DFT-PBEsol gives PtAgCuAl in Pmmm (-1% biaxial strain in the (001) plane) a mean atomic volume of 14.0 Å³ per atom.

DFT-PBE predicts that tetragonal HfZrSi2O8 in #119 (-0.5% biaxial strain in the (110) plane) has a lattice parameter a of 6.652 Å, a unit-cell edge length c of 5.988 Å, a density ρ of 5.690 g/cm3, a ⟨dNN⟩ of 1.721 Å, a smallest first-neighbour distance of hafnium of 2.135 Å and a maximum distance from Hf to its first-shell neighbors of 2.261 Å.